Simulation summary

compound; symmetry; system; theory; remark; result
AlInMgO4; R3m, No. 160; +2% uniaxial deformation along [0001]; PBEsol0; -; calculated minimum direct band gap 5.074 eV
AlIn4PSb4; R3m, No. 160; -; PET-OMat-S (machine-learned potential); -; "second-order elastic constant C44 17.96 GPa; Poisson's ratio νH in the Hill approximation 0.288; Vickers hardness HV from an empirical formula 3.110 GPa; longitudinal sound velocity vl (polycrystalline) 3.711 km s⁻¹; vt (polycrystal) 2.024 km s⁻¹; Debye temperature ΘD from the average sound velocity 209.2 K"
TiRb2Br4Cl2; I4/mmm, No. 139; -; DFT-r2SCAN; -; average volume per atom 31.2 Å3/atom
Al3Ga3InAs7; R3m, No. 160; -; AM05; doubtful: it includes the strain energy of another functional's geometry; ΔEf -0.33 eV per atom
AlZnAsSe; R3m, No. 160; -; PET-OMAD-S (machine-learned potential); -; ΔEf -0.55 eV per atom
Hg2MgTe3; Imm2, No. 44; -; DFT-PBEsol; -; average volume per atom 34.1 Å3/atom
CoPt8; I4/mmm; -; EAM (force field); -; "second-order elastic constant C44 92.56 GPa; Poisson's ratio νH in the Hill approximation 0.382; longitudinal sound velocity vl (polycrystalline) 4.337 km s⁻¹; vt (polycrystal) 1.894 km s⁻¹; Debye temperature ΘD from the average sound velocity 260.8 K"
Al2InN3; P3m1, No. 156; under biaxial strain of +0.75% in the (10-10) plane; DFT-r2SCAN; -; average volume per atom 12.2 Å3/atom
AlWTiC; P-3m1, No. 164; -; optB86b-vdW; -; mean density of states in a window of roughly ±0.2 eV centred on EF 0.351 states/eV per atom
Sr2AuGa3; P-6m2; -; DFT-HSE06; -; calculated band-gap energy 0.00 eV
Hg4SSe2Te; R3m; -; DFT-r2SCAN; -; calculated band-gap energy 0.00 eV
Co4WMoAl6; I4/mmm, No. 139; -; PBEsol+SOC; -; magnetization M 0.01 Bohr magnetons per atom
Nb2Hf; Cmmm, No. 65; -; DFT-HSE06; -; average volume per atom 19.5 Å3/atom
NbAlSn2O6; Pmm2, No. 25; -; DFT-r2SCAN; doubtful; hole conductivity effective mass (directional harmonic mean) 0.487 m_0
ZnHg3PbTe5; R3m, No. 160; -; PET-OMAD-S (machine-learned potential); without LO-TO splitting; ω_max(Γ) 174 cm⁻¹
SnInCd2Sr; Fmm2, No. 42; -; DFT-r2SCAN; -; "mean density of states in a window of roughly ±0.4 eV centred on EF 0.229 states/eV per atom; maximum phonon frequency at Γ (simulation cell) 181.3 cm⁻¹"
Al2GaP2Sb; Imm2, No. 44; -; DFT-r2SCAN; -; hole conductivity effective mass (directional harmonic mean) 0.261 m_0
HgRbTlTe; F-43m, No. 216; -; WC; -; "hole conductivity effective mass (directional harmonic mean) 0.835 m_0; modulus of rigidity (Hill average) 1.34 GPa; Young's modulus E in the Hill approximation 3.94 GPa; second-order elastic constant C11 28.80 GPa; second-order elastic constant C12 18.92 GPa"
YPrO2; R-3m, No. 166; -; MACE-MPA-0 (machine-learned potential); -; ΔEf -2.90 eV per atom
Ti2N2O; Fmmm; -; r2SCAN+D3(BJ)-ATM; -; average volume per atom 14.0 Å3/atom
SrS3; Aea2, No. 41; -; DFT-HSE06; -; calculated band-gap energy 2.20 eV
InKCs2Br4; P2/m, No. 10; -; DFT-PBEsol; doubtful; hole conductivity effective mass (directional harmonic mean) 1.127 m_0
Li2TlBiO4; I-42m; -; r2SCAN+D4; -; static εr 24.1
PtO2F2; P-1, No. 2; -; r2SCAN+rVV10; without LO-TO splitting; ω_max(Γ) 1035 cm⁻¹